Calculated properties

* BaNbF6 [R-3m]: HSE06 hybrid DFT calculated least direct gap 2.37 eV